Calculated properties

W (Pm-3n), A15 structure, in tension along [111], other stresses relaxed
functional: GGA-PBEsol
remark: the structure may change to another form before the highest stress
true stress at 37.5% elongation: 31.2 GPa
true stress at 40% elongation: 30.8 GPa
true stress at 42.5% elongation: 30.3 GPa

hafnium diboride (P6/mmm), interstitial Pt atom
functional: PBEsol on r2SCAN geometries
remark: not checked against measurements; may not be converged with the cell's size; it pushes an atom of B off its site
heat of solution of Pt from bulk platinum: 8.32 eV

a free-standing (100) film of 6 cation layers cut from β (C2/m) Ga2O3, indexed on a 12.2 × 3.0 × 5.8 Å cell, 2×1 cell, bare, doped with 1 Mg for Ga and 1 interstitial H per 35 Å² cell, dopants in the outermost cation layer
functional: one-shot HSE06 on r2SCAN+rVV10 orbitals and geometries
remark: not checked against measurements; the k-mesh can miss a band edge
IP (surface near the dopants): 7.03 eV
ionisation potential of the surface furthest from the dopants: 8.12 eV
χ (dopant-side surface): 2.97 eV
χ (surface far from the dopants): 4.07 eV
computed energy gap (counting any surface states): 4.05 eV

amorphous In-Ga-Zn oxide (In:Ga:Zn = 1:3:2), Ga atom (neighbours O at 1.81, 1.82 and 1.86 Å; H at 1.67 Å; nearest metal Zn at 2.85 Å; 1.67 Å from the defect) at an O vacancy holding one H (charge +1; as H on metal; the missing O was bonded to 2 Ga and 1 Zn; nearest metals Ga at 1.8 Å, Ga at 1.9 Å, Zn at 2.2 Å, Ga at 2.9 Å and Zn at 3.4 Å)
functional: r²SCAN
remark: not checked against measurements; a learned potential made the glass; without the cell's charged background, about 0.2 eV higher per unit of positive charge; with the core hole its sign may differ
initial-state Ga 1s core-level binding energy shift relative to the Ga average in the defect-free film: 0.81 eV
initial-state ΔBE(Ga 1s) vs. the same atom without the defect: 0.62 eV

ZnSe (F-43m) with Sb on 3.12% of the Se sites (6.9×10²⁰ cm⁻³), periodic array of neutral dopants, at the undoped r2SCAN lattice, site symmetry -43m
functional: r²SCAN
remark: not checked against measurements; another form is close in energy, and other methods may prefer it
computed Eg(strained) − Eg(unstrained) for the dopant-induced lattice strain alone: -0.034 eV

F/a-HfO2 at 6.7 F atoms nm⁻², surface Hf atom (bonded to 5 O and F, and to F of the adsorbate; 3.2 Å below the adsorbate-free surface's top heavy atom) beside reacted ClF3 (split into ClF2 (on Hf) and F (on Hf)), adsorbed at a surface density of 0.84 × 10¹⁴ per cm²
functional: HSE06 ΔSCF on r2SCAN+rVV10 geometries
remark: its lab check passed, but had no case like this; one small patch, and a learned potential made the glass; the surface is metastable, as it has a lower form; other products may be lower; less sure for a transition metal in a compound
Hf 4f7/2 BE shift from the substrate signal: 0.62 eV

Al3 N4 Y1 (Cm), Pb replacing Al, chemically ordered alloy, 2a site, 4 N neighbors, mean bond length 1.96 Å
functional: DD-RSH-CAM
distance between Pb and its nearest neighbor N in the +1 charge state: 2.16 Å
off-center displacement of Pb (charge state +1): 0.06 Å
distance between Pb and its nearest neighbor N in the 0 charge state: 2.24 Å
off-center displacement of Pb (charge state 0): 0.10 Å
distance between Pb and its nearest neighbor N in the -1 charge state: 2.29 Å
off-center displacement of Pb (charge state -1): 0.11 Å

thermal ALD of TiSi on Si-terminated TiSi(210) (axes b < c < a) from TiCpCl3, then SiH3N(CH3)2, doses: 10 Pa for 2 s then 100 Pa for 10 s, with 5 s purges
functional: a mean-field microkinetic model on optB88-vdW//rev-vdW-DF2 (worse than guessing on published processes)
remark: this model missed its lab check; the model has no sink for the precursor's carbon, so any that stays limits growth; some by-products' volatility is assumed; no growth of TiSi, with solid C favoured; that may be false, as this functional puts deposition too far uphill
net Si loading per cycle at T = 300 °C: 0.00 atoms/nm²
net Ti loading per cycle at T = 300 °C: 0.00 atoms/nm²
net Si loading per cycle at T = 400 °C: 0.025 atoms/nm²
net Ti loading per cycle at T = 400 °C: 0.012 atoms/nm²

sublimation 1/2 Ti2(C7H12N3)4(NtBu)2(s) → TiC18H33N7(g) (C7H12N3 has SMILES C1CN=C2[N-]CCCN2C1), crystal type: molecular, space group: Pbca, formula units per cell: 4
functional: r2SCAN-D4//rev-vdW-DF2
remark: the same calculation in rev-vdW-DF2 missed its lab check on differences between like compounds
static sublimation energy without vibrational contributions: 189.2 kJ mol⁻¹
molar enthalpy of sublimation at T = 298 K, taken as the electronic sublimation energy minus 2RT: 184.2 kJ mol⁻¹

hydroxylated rutile SnO2(110) with 4.7 terminal OH and 4.7 μ-OH per nm², reaction OH* + N2H4 → NHNH2* + H2O (surface group's replacement), in-plane supercell area 1.29 nm²
functional: r2SCAN+rVV10
remark: other bonds change too; sensitive to the slab's thickness
zero-point correction to ΔE_rxn, from the separated reactants to the separated products: 0.02 eV

the aqueous cleavage of the Si-O bond of SiF3-OHf(OH)3 (a cluster model of a silicate of Hf) by F⁻, 3 further explicit waters, etchant at 1 mol/L, an alternative to the lowest path found, associative path
functional: LC-ωPBE-D3(BJ)/SMD//B3LYP-D4
remark: this method missed its lab check; the metal has fewer neighbors than in many solids, so may react far more easily than its film; the metal may hold too few waters; forms with a further bridge, which can be much lower, were left out
largest free energy barrier at 25 °C measured from the reactants or any preceding minimum: 41.6 kJ mol⁻¹

α-aluminium oxide, Ca replacing Al adjacent to an interstitial Cu atom, charge +1, spin 1/2, about C1 symmetry, nucleus: O with 4 Al at 1.88 to 2.09 Å and 1 Cu at 2.02 Å, 2.02 Å from the atom with the most spin
functional: HSE
¹⁷O principal hyperfine coupling constant (smallest in magnitude): -5.82 MHz
oxygen-17 hyperfine interaction tensor eigenvalue with the middle absolute value: -5.94 MHz
largest-magnitude principal value of the ¹⁷O hyperfine tensor: -25.7 MHz
core-polarization contribution to the ¹⁷O isotropic hyperfine coupling constant: 4.58 MHz